Formula, Space group, Functional, Net moment [μB/atom]
monoclinic intermetallic Co7Ir3, C2/m, DFT-r2SCAN, 1.6
orthorhombic Y5Sn2Sb2 (yttrium tin antimonide), Cmce, r2SCAN+rVV10, 0.1